Calculated properties

ωB97X-D3(BJ) run on gas-phase abstraction Pt(MeCp)(CH3)3 + H → Pt(MeCp)(CH2)(CH3)2 + H2 finished: ΔS‡ (298 K, 1 bar, doublet path, vs. separated reactants) = -106.6 J/(mol K), change in zero-point energy on going from the free reactants to the doublet transition state = -4.5 kJ mol⁻¹
ωB97X-D3(BJ) run on gas-phase reaction TiF4 + HCl → TiClF3 + HF finished: ΔS‡ (298 K, 1 bar, singlet path, vs. separated reactants) = -129.1 J/(mol K), change in zero-point energy on going from the free reactants to the singlet transition state = 1.4 kJ mol⁻¹
ωB97X-D3(BJ) run on gas-phase reaction MoO2Br2 + SiH3NHSiH3 → MoO2(N(SiH3)2)Br + HBr, second reactant: a molecular model of an imide bridge; surface modeled: silicon nitride finished: ΔS‡ (298 K, 1 bar, singlet path, vs. separated reactants) = -185.1 J/(mol K), change in zero-point energy on going from the free reactants to the singlet transition state = -10.3 kJ mol⁻¹
ωB97X-D3(BJ) run on gas-phase abstraction Ru(EtCp)2 + CH3 → Ru(cyclo[C(CH2CH2)CHCHCHCH])(EtCp) + CH4 finished: ΔS‡ (298 K, 1 bar, doublet path, vs. separated reactants) = -132.6 J/(mol K), change in zero-point energy on going from the free reactants to the doublet transition state = -3.4 kJ mol⁻¹
ωB97X-D3(BJ) run on the gas-phase reaction CH3CH2OH + cyclo[NHSiH2NHSiH2] → CH3CH2OSiH2NHSiH2NH2, second reactant: a molecular model of a silazane ring of two Si; surface modeled: silicon nitride (remark: a structure keeps a stray imaginary mode) finished: ΔS‡ (298 K, 1 bar, singlet path, vs. separated reactants) = -176.7 J/(mol K), change in zero-point energy on going from the free reactants to the singlet transition state = 2.6 kJ mol⁻¹
ωB97X-D3(BJ) run on the gas-phase ligand exchange MoF6 + SiCl4 → MoClF5 + SiCl3F finished: ΔS‡ (298 K, 1 bar, singlet path, vs. separated reactants) = -167.6 J/(mol K), change in zero-point energy on going from the free reactants to the singlet transition state = 4.9 kJ mol⁻¹
ωB97X-D3(BJ) run on the gas-phase oxidative addition Pt(CH3)2(cod) + Si2H6 → Pt(SiH3)2(CH3)2(cod), cod: 1,5-cyclooctadiene finished: ΔS‡ (298 K, 1 bar, singlet path, vs. separated reactants) = -191.2 J/(mol K), change in zero-point energy on going from the free reactants to the singlet transition state = 11.8 kJ mol⁻¹
ωB97X-D3(BJ) run on vapor-phase conversion of PtCl2(CO)2 and AlI3 into PtClI(CO)2 and AlClI2 by exchange of ligands finished: ΔS‡ (298 K, 1 bar, singlet path, vs. separated reactants) = -187.5 J/(mol K), change in zero-point energy on going from the free reactants to the singlet transition state = 1.5 kJ mol⁻¹
ωB97X-D3(BJ) run on gas-phase addition of SiH4 to OsO4 to form OsO2(SiH3O)(OH) finished: ΔS‡ (298 K, 1 bar, singlet path, vs. separated reactants) = -126.0 J/(mol K), change in zero-point energy on going from the free reactants to the singlet transition state = 0.9 kJ mol⁻¹
ωB97X-D3(BJ) run on the gas-phase ligand exchange InCl3 + Si2H6 → InHCl2 + SiH3SiH2Cl finished: ΔS‡ (298 K, 1 bar, singlet path, vs. separated reactants) = -153.8 J/(mol K), change in zero-point energy on going from the free reactants to the singlet transition state = 2.8 kJ mol⁻¹
ωB97X-D3(BJ) run on the gas-phase oxidative addition RhCl(CO) + CH3CH2I → Rh(C2H5)ClI(CO) finished: ΔS‡(298 K, 1 bar) from separated reactants on the triplet surface = -145.0 J/(mol K), zero-point vibrational energy (ZPVE) contribution to the enthalpy of activation from the isolated reactants on the triplet surface = -5.8 kJ mol⁻¹
ωB97X-D3(BJ) run on gas-phase reaction Al(CH3CH(CH3)O)(CH3)2 + SiH3NHSiH3 → Al(CH3CH(CH3)O)(N(SiH3)2)(CH3) + CH4, second reactant: a molecular model of an imide bridge; surface modeled: silicon nitride finished: ΔS‡ (298 K, 1 bar, singlet path, vs. separated reactants) = -215.4 J/(mol K), change in zero-point energy on going from the free reactants to the singlet transition state = -2.0 kJ mol⁻¹
ωB97X-D3(BJ) run on gas-phase reaction WCl5 + SiF(OSiH3)3 → WCl4F + SiCl(OSiH3)3, second reactant: a molecular model of a fluoride; surface modeled: silica finished: ΔS‡ (298 K, 1 bar, doublet path, vs. separated reactants) = -201.7 J/(mol K), change in zero-point energy on going from the free reactants to the doublet transition state = 2.4 kJ mol⁻¹
ωB97X-D3(BJ) run on the gas-phase protolysis MoOCl4 + (CH3)3CNH2 → MoO((CH3)3CNH)Cl3 + HCl finished: ΔS‡ (298 K, 1 bar, singlet path, vs. separated reactants) = -179.5 J/(mol K), change in zero-point energy on going from the free reactants to the singlet transition state = -8.9 kJ mol⁻¹
ωB97X-D3(BJ) run on H + RuCl4 → HCl + RuCl3 (abstraction, gas phase) (remark: a ground state's spin is unsure) finished: ΔS‡ (298 K, 1 bar, doublet path, vs. separated reactants) = -87.0 J/(mol K), change in zero-point energy on going from the free reactants to the doublet transition state = 16.3 kJ mol⁻¹
ωB97X-D3(BJ) run on the gas-phase reaction MoH2Cp2 + cyclo[OSiH2OSiH2] → MoH(OSiH2OSiH3)Cp2, second reactant: a molecular model of a siloxane ring of two Si; surface modeled: silica finished: ΔS‡ (298 K, 1 bar, singlet path, vs. separated reactants) = -153.0 J/(mol K), change in zero-point energy on going from the free reactants to the singlet transition state = 0.9 kJ mol⁻¹
ωB97X-D3(BJ) run on vapor-phase conversion of WCl6 and SiH2Cl2 into WHCl5 and SiHCl3 by exchange of ligands finished: ΔS‡ (298 K, 1 bar, singlet path, vs. separated reactants) = -169.5 J/(mol K), change in zero-point energy on going from the free reactants to the singlet transition state = 5.8 kJ mol⁻¹
ωB97X-D3(BJ) run on vapor-phase conversion of SiHCl3 and SiH3N(CH3)2 into SiCl3N(CH3)2 and SiH4 by exchange of ligands finished: ΔS‡ (298 K, 1 bar, singlet path, vs. separated reactants) = -196.7 J/(mol K), change in zero-point energy on going from the free reactants to the singlet transition state = 7.8 kJ mol⁻¹
ωB97X-D3(BJ) run on gas-phase reaction Si(CH3)2(N(CH3)2)2 + C6H5OH → Si(CH3)2(OC6H5)(N(CH3)2) + HN(CH3)2, second reactant: a molecular model of a phenolic hydroxyl; surface modeled: an oxidised carbon mask, or a resist finished: ΔS‡ (298 K, 1 bar, singlet path, vs. separated reactants) = -206.3 J/(mol K), change in zero-point energy on going from the free reactants to the singlet transition state = 10.2 kJ mol⁻¹
ωB97X-D3(BJ) run on reaction of B(CH3)3 with Si2H6 to form CH3B(CH3)SiH3 and SiH3CH3 in the gas phase finished: ΔS‡ (298 K, 1 bar, singlet path, vs. separated reactants) = -192.9 J/(mol K), change in zero-point energy on going from the free reactants to the singlet transition state = 17.9 kJ mol⁻¹
ωB97X-D3(BJ) run on the gas-phase oxidative addition Rh(Me-amd)(CO)2 + H2 → RhH2(Me-amd)(CO)2, Me-amd: N,N'-dimethylacetamidinate finished: ΔS‡ (298 K, 1 bar, singlet path, vs. separated reactants) = -115.1 J/(mol K), change in zero-point energy on going from the free reactants to the singlet transition state = 8.1 kJ mol⁻¹
ωB97X-D3(BJ) run on gas-phase protolysis Ir(EtCp)(cod) + CH3OH → Ir(CH3O)(cod) + EtCpH, EtCpH: 1-ethylcyclopentadiene, cod: 1,5-cyclooctadiene finished: ΔS‡ (298 K, 1 bar, singlet path, vs. separated reactants) = -176.5 J/(mol K), change in zero-point energy on going from the free reactants to the singlet transition state = -6.4 kJ mol⁻¹
ωB97X-D3(BJ) run on gas-phase reaction HfCpCl3 + Si(OH)2(OSiH3)2 → Hf(OSi(OH)(OSiH3)2)CpCl2 + HCl, second reactant: a molecular model of a geminal silanol; surface modeled: silica finished: ΔS‡ (298 K, 1 bar, singlet path, vs. separated reactants) = -227.6 J/(mol K), change in zero-point energy on going from the free reactants to the singlet transition state = -5.6 kJ mol⁻¹
ωB97X-D3(BJ) run on the gas-phase abstraction MoF5 + H → MoF4 + HF finished: ΔS‡(298 K, 1 bar) from separated reactants on the triplet surface = -104.3 J/(mol K), zero-point vibrational energy (ZPVE) contribution to the enthalpy of activation from the isolated reactants on the triplet surface = 8.3 kJ mol⁻¹